First-principles data

r2SCAN+rVV10 predicts that a free-standing (010) film of 6 cation layers cut from monoclinic (P21/c) HfO2 (with 2 HCl taken up on each face per 26 Å² cell) (remark: not checked against measurements; sensitive to the arrangement of H; the k-mesh can miss a band edge) has an electron affinity (EA) based on the bulk conduction band edge, averaged over the top and bottom surfaces of 3.89 eV.

r2SCAN+rVV10 predicts that a t-Hf$_{0.5}$Zr$_{0.5}$O$_{2}$ (001) slab in vacuum (P42/nmc, 7 cation layers) (indexed on a 3.6 × 3.6 × 5.2 Å cell, Hf and Zr in alternate planes, bare) (remark: not checked against measurements; the k-mesh can miss a band edge) has an electron affinity (EA) based on the bulk conduction band edge, averaged over the top and bottom surfaces of 3.44 eV.

one-shot HSE06 on r2SCAN+rVV10 orbitals and geometries predicts that a free-standing (110) slab of polar orthorhombic (Pca21) ZrO$_{2}$ with 8 cation layers (polar axis c, with 2 H2O taken up on each face per 37 Å² cell) (remark: not checked against measurements; sensitive to the arrangement of H; the k-mesh can miss a band edge) has an electron affinity (EA) based on the bulk conduction band edge, averaged over the top and bottom surfaces of 1.81 eV.

r2SCAN+rVV10 gives a free-standing (0001) film of 4 cation layers cut from hexagonal (P-3m1) La2O3 (indexed on a 3.9 × 3.9 × 6.1 Å cell, at +2% biaxial strain, bare) (remark: not checked against measurements; the k-mesh can miss a band edge) an electron affinity (EA) based on the bulk conduction band edge, averaged over the top and bottom surfaces of 1.17 eV.